DFT results

LAK on r²SCAN geometries gives an O atom (neighbours Zn at 1.96 Å (which has 4 O), In at 2.04 Å (4 O), In at 2.13 Å (6 O), Zn at 2.15 Å (3 O); 2.62 Å from the defect) at an O vacancy (charge 0; the missing O was bonded to 1 In, 1 Ga and 2 Zn; nearest metals Zn at 1.7 Å, Ga at 1.8 Å, Zn at 2.3 Å, In at 2.4 Å and Zn at 2.9 Å) in a-InGaZnO4 model prepared by cooling at 3 K/ps (remark: such values missed their lab check; a learned potential made the glass) a C_Q (e²qQ/h) of ¹⁷O of -3.20 MHz and a quadrupolar asymmetry of 0.79.